First-principles data

At the HSE06 level, AlB2-type niobium diboride ((10-10) plane strained biaxially by +1.2%) shows a calculated band gap of 0.00 eV. As measured, unstrained NbB2 (AlB2 type, P6/mmm) has a band gap of 0 eV (a metal, no gap). At the HSE06 level, GdScCu4 [Pmna] shows a calculated band gap of 0.00 eV. According to r²SCAN, rhombohedral Hg2Zn3S2Te3 [R3m, #160] (ε_[1-100] = +3%, uniaxial) has a calculated band gap of 0.00 eV. According to HSE06, hexagonal BaNiS3 [P6_3/mmc, #194] (same cell size and shape as BaPdS3) has a calculated band gap of 0.68 eV. According to HSE06, orthorhombic CeNiAlSi3 [Cmcm, #63] (remark: doubtful: it relaxed to a cell whose proportions differ from the given one's by over 8%) has a calculated band gap of 0.00 eV. At the SCAN+rVV10 level, tetragonal Sc5IrIn4 [P4/mmm, #123] ((001) biaxial strain, ε∥ = +1%, ε⊥ = 0) shows a calculated band gap of 0.00 eV. At the HSE06 level, Au2Ag6Bi [Immm] (at 3 GPa) shows a calculated band gap of 0.00 eV. According to HSE06, rhombohedral CaP2GeO6 [R-3, #148] (same cell size and shape as CaB2GeO6) (remark: doubtful: the cells may be in different spin or electronic states, so their differences needn't come from the stated change) has a calculated band gap of 4.95 eV. According to HSE06, PbSr4O5 [C2/m] has a calculated band gap of 3.92 eV. According to PBEsol, tetragonal MnPd5P [P4/mmm, #123] (same cell size and shape as MnNi5P) has a calculated band gap of 0.00 eV. At the PBEsol+DMFT level, tetragonal Sc3NbCo4 [P4/mmm, #123] shows a calculated band gap of 0.00 eV. At the HSE06 level, trigonal LaInWO6 [P312, #149] shows a calculated band gap of 4.17 eV. At the HSE06 level, orthorhombic Nb2NiPt [Pmm2, #25] (P = 2 GPa) shows a calculated band gap of 0.00 eV. According to HSE06, Mn2IrRh2PtAl2 [P-4m2] (P-4m2 order with 33% unlike pairs) has a calculated band gap of 0.00 eV. At the SOGGA level, triclinic C10H12Cl2AgN4O2 [P-1, #2] (P = 3 GPa) shows a calculated band gap of 0.00 eV. At the PBEsol level, cubic CdY [Pm-3m, #221] shows a calculated band gap of 0.00 eV. At the MS-PBEl level, 1T-vanadium diselenide (P = 0.5 GPa) shows a calculated band gap of 0.00 eV. According to GW (G0W0 from HSE06), trigonal CsHgAlCl6 [P312, #149] has a calculated band gap of 5.72 eV. At the HSE06 level, Pb5STe4 [R-3m] (+2.25% biaxial strain in the (11-20) plane, other dimensions held) shows a calculated band gap of 1.06 eV. At the OFR2 level, hexagonal neptunium trifluoride (NpF3) [P6_3/m, #176] shows a calculated band gap of 0.74 eV. According to GW (G0W0 from HSE06), rhombohedral NiAg2Mn2O6 [R3, #146] (P = 6 GPa) has a calculated band gap of 3.47 eV. At the PBEsol level, tetragonal TbMnSb2 [P4/nmm, #129] ((001) plane strained biaxially by +1.2%) shows a calculated band gap of 0.00 eV. According to SCAN0, trigonal Mg6SSeTe4 [P3m1, #156] (shear strain of +1.12% between the [0001] and [11-20] directions) has a calculated band gap of 3.63 eV. According to LDA, orthorhombic Cd6S5Se [C222, #21] has a calculated band gap of 0.73 eV. According to evGW0@PBEsol, tetragonal Li2InGaSe4 [I-42m, #121] has a calculated band gap of 1.86 eV. At the r²SCAN level, ZnGaSiN3 [Cc] shows a calculated band gap of 3.30 eV. According to WC, tetragonal SrCaPt4Sb4 [P4mm, #99] ((001) plane strained biaxially by +4.5%) has a calculated band gap of 0.00 eV. At the r²SCAN level, Sn4CSi3 [Amm2] (-1% biaxial strain in the (001) plane) shows a calculated band gap of 0.00 eV. According to LDA, orthorhombic PbCd2SnSe4 [Pmmm, #47] has a calculated band gap of 0.00 eV. At the HISS level, rhombohedral RuCo2Ni2Si10 [R3m, #160] ((0001) plane strained biaxially by -1.2%) shows a calculated band gap of 0.00 eV. At the r²SCAN level, L10 CoPt [P4/mmm] (+1.12% shear strain between [100] and [001]) shows a calculated band gap of 0.00 eV. Measurements on unstrained CoPt (phase not stated) find a band gap of 0 eV (metallic, no gap). At the r²SCAN level, WZn6 [Fm-3m] shows a calculated band gap of 0.00 eV.